Calculated properties

Formula	Symmetry	System	Functional	Remark	Electron work function [eV]
NbNiSi	P4/nmm, no. 129	(100) surface plane, slab thickness = 8.8 Å	MS-B86bl	-	4.21
In$_2$AlAs$_3$	P$\bar{3}$m1, no. 164	(10$\bar{1}$0) surface plane, slab thickness = 10.2 Å	LDA	-	4.49
CaCu$_2$Ge	P6$_3$/mmc, no. 194	(10$\bar{1}$0) surface plane, slab thickness = 7.1 Å	r2SCAN	doubtful	3.35
Ta$_5$Pt	C2/m, no. 12	(110) surface plane, slab thickness = 9.5 Å	r²SCAN+SOC	-	3.70
tetragonal MnRh$_2$Sb	-	(100) surface plane, slab thickness = 6.1 Å	r2SCAN	-	4.42
Co$_8$Ga	I4/mmm, no. 139	(001) surface plane, slab thickness = 3.5 Å	PBEsol	-	4.67
CaIrPtSi$_2$	P4/nmm, no. 129	(100) surface plane, slab thickness = 6.1 Å	optB86b-vdW	-	4.26
Co$_2$PtAl$_3$	-	(110) slab, approximately 8 Å thick, indexed in the ordered unit cell, with Si on the outermost Al sites	HSE06	doubtful	4.93
TaNb$_2$W$_3$	P4/mmm, no. 123	(101) surface plane, slab thickness = 12.2 Å	r²SCAN+SOC	-	3.78
Au3Sb2	-	(0001) film, about 8 Å thick, with Cu for the outermost Au	HISS	-	3.89
CaCu$_2$Al	R3m, no. 160	(11$\bar{2}$0) surface plane, slab thickness = 8.3 Å	r2SCAN	-	3.76
MoRh3Zn2	P4/mmm	(101) surface, 10.9 Å film	HSE06	-	4.10